DFT results

Task: estimate the r2SCAN+rVV10 result for the Ba2MnS3(101) surface [Pnma, No. 62] (Mn termination above 2 S).
Answer: γ_surf 0.8 J m⁻²